{"compound": "amorphous In-Ga-Zn oxide (In:Ga:Zn = 5:1:3)", "system": "Ga atom (bonded to 4 O; 3.33 Å from the defect) at interstitial H (charge -1; as H on metal; nearest metals Zn at 1.7 Å, In at 1.9 Å, Zn at 2.6 Å, In at 3.2 Å and In at 3.3 Å)", "method": "LAK on r²SCAN geometries", "remark": "such values missed their lab check; a learned potential made the glass; usually not the lowest form at this charge; includes a lasting rearrangement of the glass; the sign means little, as η is near 1", "C_Q(⁷¹Ga) [MHz]": 9.8}
{"compound": "clean Ge(111)-(2×2) with adatoms", "system": "reaction GeH3SiH3(g) → GeH2SiH3* + H* (dissociative adsorption; GeH2SiH3 goes to the Ge rest atom and H to the Ge adatom) at an adatom and the nearest rest atom (bare Ge and bare Ge), periodic surface cell, 1.66 nm²", "method": "RPBE//r²SCAN+rVV10", "remark": "not checked against measurements", "E_ads of the unreacted molecule (negative = bound) [eV]": 0.21, "reaction energy ΔE, separated reactants → product [eV]": -0.33}
{"compound": "amorphous In-Ga-Zn-O (In:Ga:Zn = 4:1:1)", "system": "O atom (bonded to 4 In; 2.65 Å from the defect) at an O vacancy with one H 3.5 Å away (charge -1; as H on metal; the missing O was bonded to 2 In and 1 Ga; the metals nearest to the vacant site are In at 1.7 Å, In at 1.8 Å, In at 2.1 Å, In at 3.0 Å and In at 3.6 Å)", "method": "HSE06 on r²SCAN geometries", "remark": "such values missed their lab check; a learned potential made the glass; it may ionize in a larger cell; metals trap two of the electrons, and in HSE06 such forms are almost never as stable as charge +1", "¹⁷O NMR quadrupolar coupling parameter C_Q [MHz]": 2.10}
{"compound": "4H-silicon carbide", "system": "complex of vanadium on the silicon site and germanium on the silicon site, 4H polytype, charge 0, spin 1/2, on the hexagonal site of Si and the quasi-cubic site of Si, about Cs symmetry, nucleus: C with 2 Si at 1.86 Å, 1 Ge at 1.96 Å and 1 V at 1.98 Å, 1.98 Å from the atom with the most spin", "method": "DD-PBE0 on HSE06 geometries", "isotropic HFCC for ¹³C [MHz]": -19.3, "b(¹³C) (where A∥ = a + 2b) [MHz]": -1.08, "net unpaired spin inside the atomic Voronoi polyhedron [electrons]": -0.008}
{"compound": "amorphous Ga-Zn-O with Ga:Zn = 2:1", "system": "O atom (of a hydroxyl; neighbours Ga at 1.84 Å (which has 4 O), Ga at 1.93 Å (5 O); H at 1.008 Å; 1.01 Å from the defect) at interstitial H (charge +1; as a hydroxyl; nearest metals Ga at 2.3 Å, Ga at 2.5 Å, Ga at 2.5 Å, Ga at 2.7 Å and Zn at 2.8 Å)", "method": "LAK ΔSCF on r²SCAN geometries", "remark": "a learned potential made the glass; includes a lasting rearrangement of the glass; without the cell's charged background, about 0.2 eV higher per unit of positive charge", "O 1s BE shift vs. mean O BE of the defect-free film [eV]": 1.39}
{"compound": "clean NiSi(010) slab (Miller indices referred to the Pnma cell with b shortest)", "system": "surface Si atom (bonded to 4 Ni and Si, and to Ru of the adsorbate; 0.2 Å above the adsorbate-free surface's top heavy atom; one of 2 alike) beside intact adsorbed RuCp2, surface coverage 0.89 nm⁻²", "method": "r²SCAN+rVV10", "remark": "the thin slab distorts; the surface is metastable, as it has a lower form; partly dissociated, with a bond stretched by over 18%", "length of the shortest silicon–nickel bond [Å]": 2.27, "distance from Si to its farthest bonded Ni neighbor [Å]": 2.46, "length of the Si–Si bond [Å]": 2.57, "Si–Ru bond length to the adsorbate [Å]": 2.43}
{"compound": "fluorinated wurtzite ZnO(0001), with 5.6 bridging F per nm²", "system": "etch step *ZnF + *O + HF(g) + H2O(g) → *ZnF-F + *O-H + H2O(g), where F is shared with Zn and Zn (HF splitting its H-F bond over ZnF and O, with H2O as the proton's relay), at a site with one O that starts bonded to Zn at 1.94, Zn at 2.01, Zn at 2.04 and Zn at 2.05 Å, 1.08 nm² cell", "method": "HSE06-D3(BJ)//r²SCAN+rVV10", "remark": "not checked against measurements; a barrierless path may exist; a higher saddle may lie on the way; the barrier may be largely the molecule's release from another site; the polar slab has an unscreened field; the saddle covers only a later part of the step; the saddle covers only part of the step", "Ea,rev (from adsorbed products) [eV]": 0.69}
{"compound": "the reaction Ti(CH3)2Cp2* → Ti(CH3)2(Cp)* + (Cp)* on Si-terminated C54-TiSi2(111) precovered with 8.8 Si per nm²", "system": "1.82 nm² cell", "method": "optB88-vdW//rev-vdW-DF2", "remark": "the same calculation in rev-vdW-DF2 missed its lab check on clean surfaces' barriers; the search may have missed a lower arrangement of the layer; it binds differently on the clean surface", "coverage-induced shift of the transition-state energy from its clean-surface value, both relative to the gas phase [eV]": 0.18}
{"compound": "bare monoclinic HfO2(-111)", "system": "O atom (bonded to C, and to Hf of the surface; O-C 1.17 Å, O-surface Hf 2.45 Å; one of 2 alike) of intact adsorbed dicobalt hexacarbonyl tert-butylacetylene, coverage 0.76 per nm²", "method": "r²SCAN on r²SCAN+rVV10 geometries", "remark": "at best metastable, as a reacted form is lower; less sure, as electrons probably drifted into a level that the hole pulls down", "Bader charge on core-ionised O, counting the hole's positive charge [e]": -0.75, "Bader electrons gained by the adsorbate upon core-hole creation (overestimates the charge transfer)": 0.13}
{"compound": "CoSi₂ (cobalt disilicide)", "space_group": "No. 225", "system": "zinc on the cobalt site (Zn_Co)", "method": "optB86b-vdW on r²SCAN geometries", "remark": "not checked against measurements", "dissolution energy of Zn with elemental bulk Zn and Co as reference states [eV]": 2.23}
{"compound": "bare Ir(111)", "system": "band of the skeletal bend at C bonded to three C and Ru (the higher in wavenumber of 2 such; 2 modes per cell) at the reacting site after the step Ru(EtCp)2 → C14H17Ru* + H* (Ru(EtCp)2 dissociates at a C-H bond of an ethyl's CH3), 1.0 nm² cell", "method": "r²SCAN+rVV10", "remark": "such values missed their lab check in r2SCAN+rVV10; the product may have lower forms", "harmonic wavenumber of the lowest mode in the band [cm-1]": 655, "maximum harmonic wavenumber among the band's modes [cm-1]": 689}
{"compound": "β-Si₃N₄(0001) (NH₂: 6.0/nm², NH: 6.0/nm²)", "system": "reaction N-H* + N-Ga(NH2)2* → (N)2Ga(NH2)* + NH3 (condensation; following N-H* + GaMe3 → N-GaMe2* + CH4 and then N-GaMe2* + NH3 → N-GaMe(NH2)* + CH4 and then N-GaMe(NH2)* + NH3 → N-Ga(NH2)2* + CH4; the grafted Ga is bonded to one N and one NH2 of the surface), slab area 1.50 nm² per cell", "method": "r²SCAN+rVV10", "remark": "the saddle covers only part of the step; charges from the smooth valence density", "Bader partial charge q of the Ga reaction center in the transition state [e]": 1.70}
{"compound": "β-Ga₂O₃:Mn (C2/m) with [Mn] = 1.6×10²¹ cm⁻³ (4.17% of the Ga sites)", "system": "r2SCAN cell dimensions of the dopant-free crystal, periodic neutral dopants on 6-coordinate sites with O ligands, local point group m, spin-orbit effects excluded", "method": "r2SCAN meta-GGA", "remark": "not checked against measurements; another form is close in energy, and other methods may prefer it", "average energy of the majority-spin Mn d-derived valence-band level, referenced to the valence band maximum [eV]": -0.14, "bottom of the majority-spin Mn d level in the valence band (above the valence band edge) [eV]": -0.47, "top of the majority-spin Mn d level in the valence band above the valence band edge [eV]": 0.08, "occupancy of the spin-majority Mn-derived d level in the VB [%]": 100, "share on Mn of the majority-spin Mn d level in the valence band [%]": 30}
{"compound": "slab model of the tetragonal ZrO₂ (101) surface (P42/nmc, free-standing, 6 cation layers)", "system": "indexed on a 3.6 × 3.6 × 5.2 Å cell, with 2 H2O taken up on each face, doped with 2 Gd for Zr and 1 O vacancy per 45 Å² cell, dopants in the outermost cation layer", "method": "r²SCAN+rVV10", "remark": "not checked against measurements", "layer-resolved mean bond-vector change on doping, cation layer 1 from the dopant side [Å]": 0.39, "layer-resolved mean bond-vector change on doping, cation layer 2 from the dopant side [Å]": 0.15, "layer-resolved mean bond-vector change on doping, cation layer 3 from the dopant side [Å]": 0.06, "layer-resolved mean bond-vector change on doping, cation layer 4 from the dopant side [Å]": 0.02, "layer-resolved mean bond-vector change on doping, cation layer 5 from the dopant side [Å]": 0.01, "layer-resolved mean bond-vector change on doping, cation layer 6 from the dopant side [Å]": 0.00}
{"compound": "amorphous HfO₂ film between (111)-oriented platinum electrodes", "system": "Hf atom (bonded to 6 O at 2.04 to 2.50 Å and 1 N at 2.22 Å; bonded to the added N; 3.0 Å into the amorphous HfO2 from the electrode's outer plane) at interstitial N (0.9 Å outside the electrode's outer plane) in a stack", "method": "r2SCAN meta-GGA", "remark": "one small model of the interface; the stack has a lower, rebuilt form", "net atomic charge of Hf from Bader analysis of the ground state [e]": 2.65, "electron gain on the core-hole atom in bands within about 1 eV of the Fermi level": 0.14}
{"compound": "Al(OH)₂(H₂O)–AsH₂ in an aqueous environment", "system": "prior to attack on the bond marked by the dash", "method": "B3LYP-D4/C-PCM", "Al–As_LG distance (LG: leaving group) [Å]": 2.455}
{"compound": "gas-phase dissociative electron attachment e⁻ + YCl2(OSiMe3) → YCl2⁻ + OSiMe3", "method": "B2GP-PLYP-D3(BJ)//ωB97X-D3(BJ)", "remark": "not checked against measurements", "reaction threshold energy from thermochemistry at 0 K [eV]": 4.34}
{"compound": "ZrN", "space_group": "Fm-3m", "system": "O migration by the interstitial mechanism", "method": "r²SCAN+rVV10 on rescaled r²SCAN geometries", "remark": "not checked against measurements", "migration barrier for 3D diffusion without ZPE correction [eV]": 2.41, "3D diffusion barrier with r2SCAN zero-point correction [eV]": 2.37}
{"compound": "surface reaction NiCl₂(ads) → NiCl(ads) + Cl(ads) on Al/Ni-terminated NiAl(110) initially covered with CH₃ at 7.5 per nm²", "system": "cell cross-section 0.94 nm^2", "method": "r²SCAN+rVV10//rev-vdW-DF2", "remark": "the same calculation in rev-vdW-DF2 missed its lab check on clean surfaces' barriers; the layer rearranges into a higher form than its reference, and a lower one may exist; the layer has a lower arrangement that the search missed; the saddle has no imaginary mode on a rigid slab; the barrier may be too low, as DFT didn't follow the whole path", "energy barrier for the surface reaction from the adsorbed initial state [eV]": 0.57}
{"compound": "near-interface Si dangling bond with three N back-bonds at Si₃N₄ on both polar faces of Al₀.₂₅Ga₀.₇₅N", "system": "1.0 Å into the amorphous Si3N4 from interface 2, the N face, (000-1), of Al0.25Ga0.75N against Si3N4, total charge 0, reaction: Si-H + NH3 → Si-NH2 + H2", "method": "HSE06 hybrid DFT", "remark": "one path at one site in one model; not checked against measurements", "activation energy of the forward reaction [eV]": 2.08, "Ea,rev [eV]": 1.27, "energy of the final state relative to the initial state [eV]": 0.81}
{"compound": "Al-terminated θ-CuAl₂(001) precovered with 3.3 dmap per nm², with CH₃ adsorbed", "system": "1.83 nm² cell, dmap: 1-dimethylamino-2-propoxide", "method": "rev-vdW-DF2", "net charge of the adsorbed species by Bader analysis [e]": -0.75, "adsorption-induced work function change [eV]": 0.37, "largest harmonic frequency of the adsorbed species [cm-1]": 3035}
{"compound": "SiCl₄ adsorbed on Ni-terminated δ-Ni₂Si(100) (axes b < a < c) precovered with 2.9 CH₂CHCH₂ per nm²", "system": "cell cross-section 1.05 nm^2", "method": "optB88-vdW//rev-vdW-DF2", "remark": "the same calculation in rev-vdW-DF2 missed its lab check on clean surfaces", "adsorption energy E_ads (negative = bound) [eV]": -0.65}
{"compound": "H-covered (0001) surface of InN", "system": "reaction SiH2Cl2(g) + H* → SiH2Cl* + HCl(g) (exchange with a surface group; the molecule's Cl atom bonds to the surface group's H atom, and the rest of the molecule stays on the surface) at a surface In atom, 3/4 ML H, 1.30 nm² supercell", "method": "HSE06-D3(BJ)//r²SCAN+rVV10", "remark": "not checked against measurements; other bonds change too", "activation energy referenced to an intermediate [eV]": 1.37, "saddle-point energy relative to the separated reactants [eV]": -0.04, "reverse barrier relative to an intermediate state [eV]": 0.96, "maximum uphill energy along the full pathway through desorption, from any state to any later one [eV]": 1.71}
{"compound": "amorphous In-Ga-Zn-O (In:Ga:Zn = 3:1:1)", "system": "O atom (bonded to 3 In and 1 Zn; 2.50 Å from the defect) at an O vacancy (charge 0; the missing O was bonded to 2 In and 2 Zn; nearest metals Zn at 1.6 Å, Zn at 1.8 Å, In at 1.8 Å, In at 2.5 Å and Zn at 3.7 Å)", "method": "HSE06 on r²SCAN geometries", "remark": "such values missed their lab check; a learned potential made the glass", "¹⁷O NMR quadrupolar coupling parameter C_Q [MHz]": -2.54}
{"compound": "Sn_Al at the Σ5 (310)[001] STGB of CsCl-type RhAl", "system": "1 solute atom per 0.84 nm²", "method": "DFT (PBEsol)", "remark": "not checked against measurements", "free-surface minus interface segregation energy per solute atom (Rice-Wang, negative = embrittling), with the most stable site on either fracture surface [eV]": -0.73}
{"compound": "CaMgSi₂O₆ in the amorphous state", "system": "reaction Mg-O + HF → Mg-F + H-O of one molecule with one Mg-O bond, representative site with a 1.92 Å Mg–O bond, target Mg bound to 4 O, leaving O bound to 1 Si, 1 Mg and 1 Ca inclined at 128° and 133° to the bond", "method": "r²SCAN on r²SCAN+rVV10 geometries", "remark": "the same calculation in r2SCAN+rVV10 missed its lab check on reaction energies; a learned potential made the glass; other bonds change too; the search is unsure in glasses with a metal; the molecule falls apart with no barrier; the attacked bond doesn't fully break", "product-state energy with the free molecule plus empty glass as the zero of energy (negative = more stable) [eV]": -0.28}
{"compound": "the gas-phase dissociative ionization e⁻ + PtMe2(PMe3) → PtMe2⁺ + PMe3 + 2 e⁻", "method": "PBE0-D3(BJ)//ωB97X-D3(BJ)", "remark": "not checked against measurements", "reaction threshold energy from thermochemistry at 0 K [eV]": 10.14}
{"compound": "the gas-phase ligand exchange RuF5 + SiCl4 → RuClF4 + SiCl3F", "method": "ωB97X-D3(BJ)", "length of the newly formed Ru–Cl bond in the first product [Å]": 2.14, "Mayer bond order of the new Ru-Cl bond in the first product": 1.23, "q_Hirshfeld(Ru) in product 1 [e]": 0.91, "Si–F internuclear separation for the new bond in the second-listed product [Å]": 1.58, "MBO(Si–F) for the new bond in the second product": 1.18, "Hirshfeld charge of the silicon atom in the second product [e]": 0.42}
{"compound": "aqueous Al-O scission with HF₂⁻ as the etching species (Al(OH)F(H₂O)-OAl(OH)₂(H₂O) cluster for Al₂O₃)", "system": "explicit solvation by 3 further H2O, 1 mol dm⁻³ etchant, mechanism in which the metal first coordinates the new ligand", "method": "ωB97M-V/C-PCM//B3LYP-D4", "remark": "this method missed its lab check; includes the metal's uptake of water; the metal may hold too few waters; forms with a further bridge, which can be much lower, were left out", "ΔGPC relative to isolated reactants (T = 25 °C) [kJ/mol]": -92.9}
{"compound": "rutile GeO₂ (P42/mnm) with Nb/(Nb+Ge) = 4.17% (1.5×10²¹ cm⁻³)", "system": "periodically repeated neutral dopants, lattice constants fixed at the undoped r2SCAN values, no SOC", "method": "LAK on r²SCAN geometries", "remark": "not checked against measurements", "supercell magnetic moment per dopant atom [Bohr magnetons]": 1, "site-projected magnetic moment of Nb [Bohr magnetons]": 0.78, "magnetic moment μNN on the neighbors of Nb [Bohr magnetons]": -0.05}
{"compound": "amorphous InGaZnO4 (cooled at 3 K/ps)", "system": "O atom (neighbours Zn at 2.13 Å (which has 4 O), In at 2.16 Å (5 O), In at 2.16 Å (4 O), In at 2.28 Å (5 O); 2.83 Å from the defect) at an O vacancy (charge +2; the missing O was bonded to 3 In; nearest metals In at 2.2 Å, In at 2.3 Å, In at 2.4 Å, Zn at 2.8 Å and Ga at 3.4 Å), 1 eV broadening, energy scale calibrated to ZnO's measured peak", "method": "r²SCAN with a full core hole", "remark": "not checked against measurements; a learned potential made the glass; includes a lasting rearrangement of the glass", "O K-edge absorption cross section at the 1st of 2 peaks [Mb]": 1.11, "X-ray absorption cross-section σ at the 2nd of 2 O K-edge peaks [Mb]": 0.92}
{"compound": "the reaction Ta(cyclo[CCHCHCHCH])(CO)4* → Ta(CO)4* + cyclo[CCHCHCHCH]* on N-terminated ε-TaN(10-11)", "method": "r²SCAN+rVV10//rev-vdW-DF2", "remark": "the same calculation in rev-vdW-DF2 missed its lab check; an adsorbate's ring lies on the surface, and has nearly left its metal", "energy barrier for the surface reaction from the adsorbed initial state [eV]": 0.50}